Simulation summary

Crystal; Space group; Method; Result
NiIr2Sn4; R-3m; r2SCAN; "3d-projected local density of states at the Fermi level per eV per nickel atom 0.51; 5d-projected local density of states at the Fermi level per eV per iridium atom 0.45; 5s-projected local density of states at the Fermi level per eV per tin atom 0.061; 5p-projected local density of states at the Fermi level per eV per tin atom 0.26"
Sr2Pt3SnGe4; P-4m2; r2SCAN; "4d-projected local density of states at the Fermi level per eV per strontium atom 0.30; 5d-projected local density of states at the Fermi level per eV per platinum atom 0.25; 5s-projected local density of states at the Fermi level per eV per tin atom 0.092; 5p-projected local density of states at the Fermi level per eV per tin atom 0.16; 4s-projected local density of states at the Fermi level per eV per germanium atom 0.073; 4p-projected local density of states at the Fermi level per eV per germanium atom 0.35"
Ca3Rh4P4; Immm; r2SCAN; "3d-projected local density of states at the Fermi level per eV per calcium atom 0.23; 4d-projected local density of states at the Fermi level per eV per rhodium atom 0.46; 3p-projected local density of states at the Fermi level per eV per phosphorus atom 0.35"
La5AuGa2; I4/mcm; r2SCAN; "5d-projected local density of states at the Fermi level per eV per lanthanum atom 1.03; 4f-projected local density of states at the Fermi level per eV per lanthanum atom 0.10; 5d-projected local density of states at the Fermi level per eV per gold atom 0.079; 4s-projected local density of states at the Fermi level per eV per gallium atom 0.030; 4p-projected local density of states at the Fermi level per eV per gallium atom 0.35"
Pd8Ag2Al; C2/m; r2SCAN; "4d-projected local density of states at the Fermi level per eV per palladium atom 0.91; 4d-projected local density of states at the Fermi level per eV per silver atom 0.082; 3p-projected local density of states at the Fermi level per eV per aluminum atom 0.17"
La2TeS; R-3m; r2SCAN+rVV10; "5d-projected local density of states at the Fermi level per eV per lanthanum atom 0.44; 4f-projected local density of states at the Fermi level per eV per lanthanum atom 0.098; 5s-projected local density of states at the Fermi level per eV per tellurium atom 0.002; 5p-projected local density of states at the Fermi level per eV per tellurium atom 0.043; 3p-projected local density of states at the Fermi level per eV per sulfur atom 0.024"
LaNi2GeAs; P4/nmm; r2SCAN; 4p-projected local density of states at the Fermi level per eV per arsenic atom 0.33
La2Mg4RhAu; Amm2; r2SCAN; "5d-projected local density of states at the Fermi level per eV per lanthanum atom 0.98; 4f-projected local density of states at the Fermi level per eV per lanthanum atom 0.092; 4d-projected local density of states at the Fermi level per eV per rhodium atom 0.29; 5d-projected local density of states at the Fermi level per eV per gold atom 0.044"